First-principles data

Q: What does transition-state theory on PBEsol with r2SCAN+rVV10's prefactor give for a single Zn adatom at a close-packed step of Cu(100) (remark: the same calculation in r2SCAN+rVV10 missed its lab check on barriers)?
A: The rate per path of descending the step by a hop (25 °C) is 18000 s⁻¹, the rate per path of descending the step by a hop (100 °C) is 870000 s⁻¹, the rate per path of descending the step by a hop (250 °C) is 7.5e+07 s⁻¹ and the rate per path of descending the step by a hop (400 °C) is 8.9e+08 s⁻¹.

Q: What does r2SCAN+rVV10 give for a SnS-type SnGeSSe monolayer with Ge and S on top and Sn and Se on the bottom (in a form that is relaxed from a start with the two planes slid opposite ways, and the metals close together between the chalcogens, on the polar form's lattice) (remark: not checked against measurements)?
A: The energy relative to the polar form is 15.13 meV per 4-atom cell.

Task: estimate the PBEsol ΔSCF on r2SCAN+rVV10 geometries result for a C atom (in C9H17N2Zr; bonded to H, 2 C and Zr; one of 5 alike) of the adsorbed product of the step O-H* + ZrCp(NMe2)3 → O-Zr(C5H5)(NMe2)2* + HNMe2 on hydroxylated wurtzite ZnO(0001) (5.6 bridging OH/nm²) (coverage 0.92 per nm²) (remark: its lab check passed, but had no case like this; the slab has an unscreened polarization field; the slab's own field lowers the top's lines by roughly 0.2 eV against the substrate's; the product may have lower forms).
Answer: core-level C 1s binding energy (from the vacuum level of the adsorbate-free surface, calibrated to one measured line) 287.77 eV

Q: What does binary-encounter-Bethe (BEB) theory on G0W0 levels//ωB97X-D3(BJ) give for gaseous CH2Br (name: bromomethyl radical) (remark: not checked against measurements)?
A: The total electron-impact ionization cross section at 70 eV is 7.14 Å², the total electron-impact ionization cross section at 100 eV is 6.74 Å², the total electron-impact ionization cross section at 200 eV is 5.11 Å², the total electron-impact ionization cross section at 500 eV is 2.89 Å² and the total electron-impact ionization cross section at 1000 eV is 1.73 Å².